Computed values

Compound & Space group & Case & Theory & Result \\
\hline
Al5 As2 Bi3 & R3m, no. 160 & - & r2SCAN & density 5.359 g/cm³; mean distance to the nearest neighbour 2.588 Å; lattice constant a 4.302 Å; lattice constant c 52.87 Å; mean distance from the Bi site to its 4 nearest neighbours 2.698 Å \\
As1 Cd1 P1 & P3m1, no. 156 & - & PBEsol & density 6.151 g/cm³; mean distance to the nearest neighbour 2.581 Å; lattice constant a 3.590 Å; lattice constant c 5.281 Å; mean distance from the Cd site to its 12 nearest neighbours 3.222 Å \\
Ca1 Cd1 Na1 Sb1 & F-43m, no. 216 & - & HSE06 & density 4.468 g/cm³; mean distance to the nearest neighbour 3.298 Å; lattice constant a 7.617 Å; mean distance from the Sb site to its 8 nearest neighbours 3.298 Å \\
Cu4 In1 Mn1 & F-43m, no. 216 & under uniaxial strain of +1% in the [110] direction & r2SCAN & density 8.491 g/cm³; mean distance to the nearest neighbour 2.573 Å; shortest distance from In to its first shell of neighbours 2.855 Å; longest distance from In to its first shell of neighbours 3.005 Å; mean transverse strain -0.315 % \\
TiMoSi & P-62m & - & r2SCAN & density 6.345 g/cm³; mean distance to the nearest neighbour 2.556 Å; lattice constant a 6.900 Å; lattice constant c 3.273 Å; mean distance from the Mo site to its 12 nearest neighbours 2.810 Å \\
Mg2Cd3ZnSe6 & C222 & - & r2SCAN & density 4.761 g/cm³; mean distance to the nearest neighbour 2.551 Å; lattice constant a 5.994 Å; lattice constant b 17.99 Å; lattice constant c 5.986 Å; mean distance from the Se site to its 4 nearest neighbours 2.596 Å \\
Mg5Sn3Se8 & R-3m & - & r2SCAN & density 4.930 g/cm³; mean distance to the nearest neighbour 2.807 Å; lattice constant a 8.064 Å; lattice constant c 19.91 Å; mean distance from the Mg site to its 6 nearest neighbours 2.797 Å \\
Rb3LuBr5Cl & P1 & - & r2SCAN & density 3.703 g/cm³; mean distance to the nearest neighbour 2.872 Å; lattice constant a 7.654 Å; lattice constant b 8.073 Å; lattice constant c 8.290 Å; mean distance from Cl to its nearest neighbour 2.565 Å \\
I1 O6 Pt1 Rb1 & P312, no. 149 & - & r2SCAN & density 5.595 g/cm³; mean distance to the nearest neighbour 2.030 Å; lattice constant a 5.189 Å; lattice constant c 6.408 Å; mean distance from the Rb site to its 6 nearest neighbours 2.868 Å \\
Ga2 La1 Ni1 Zn1 & I-4m2, no. 119 & - & r2SCAN & density 7.220 g/cm³; mean distance to the nearest neighbour 2.636 Å; lattice constant a 4.287 Å; lattice constant c 10.07 Å; mean distance from the Ni site to its 4 nearest neighbours 2.471 Å \\
O4 Ti1 V1 & Pnc2, no. 30 & - & r2SCAN & density 4.544 g/cm³; mean distance to the nearest neighbour 1.866 Å; lattice constant a 4.833 Å; lattice constant b 4.499 Å; lattice constant c 5.474 Å; mean distance from Ti to its 7 nearest neighbours 2.123 Å \\
V1 Zn7 & Fm-3m, no. 225 & - & r2SCAN & density 7.577 g/cm³; mean distance to the nearest neighbour 2.701 Å; lattice constant a 7.640 Å; mean distance from the V site to its 12 nearest neighbours 2.701 Å \\